First-principles data

compound  space group  case  functional  remark  E − E_WZ [meV/atom]
GaN  #194  -  GFN1-xTB (tight binding)  -  429.7
BN  #194  atoms initially in the NiAs-type arrangement  PET-OMat-S (machine-learned potential)  doubtful: it includes the strain energy of another functional's geometry  1787
wurtzite HgTe  P63mc  started as Cmc21  DFT (PBE)  doubtful: it includes the strain energy of another functional's geometry  -0.01
wurtzite MgTe  -  initial space group Cmc21  DFT (LDA)  -  0.00
B8 AlP  -  -  WC  doubtful: it includes the strain energy of another functional's geometry  183.0
AuS  #216  -  DFT (PBE)  doubtful: it includes the strain energy of another functional's geometry  -2.55
MgO  #216  -  PET-OMat-S (machine-learned potential)  -  27.93
ZnO  #216  -  DFT (LDA)  doubtful: it includes the strain energy of another functional's geometry  6.55
AlN  #194  -  DFT (PBE)  -  330.8
zinc-blende CdS  -  -  DFT (r2SCAN)  doubtful: it includes the strain energy of another functional's geometry  2.45
zinc-blende BP  -  -  GFN1-xTB (tight binding)  -  -18.72
CuCl  Fm-3m  -  DFT (r2SCAN)  doubtful: it includes the strain energy of another functional's geometry  111.9
BeO  #136  -  DFT (LDA)  doubtful: it includes the strain energy of another functional's geometry  23.03
GaSb  #119  -  DFT (r2SCAN)  doubtful: it includes the strain energy of another functional's geometry  291.2
6H-ZnS  P63mc  started as P63mc (form 2)  optB88-vdW  -  -3.13
zinc-blende CdTe  -  -  bond-order (force field)  doubtful: it includes the strain energy of another functional's geometry  -0.20
rock-salt InN  Fm-3m  -  optB86b-vdW  doubtful: it includes the strain energy of another functional's geometry  155.9
ordered Sn₀.₅Ge₀.₅  #194  -  WC  doubtful: it includes the strain energy of another functional's geometry  94.90
SiC  #187  -  PET-MAD-S 1.6 (machine-learned potential)  -  1402
zinc-blende GaAs  #216  -  PW91  -  -13.03
BeSe  #136  -  DFT (PBE)  -  49.28
WC-type WN  -  -  DFT (PBE)  doubtful: it includes the strain energy of another functional's geometry  -6.18
NbN  #225  -  TPSS  doubtful: it includes the strain energy of another functional's geometry  -280.7
GaP  #194  -  PW91  doubtful: it includes the strain energy of another functional's geometry  450.5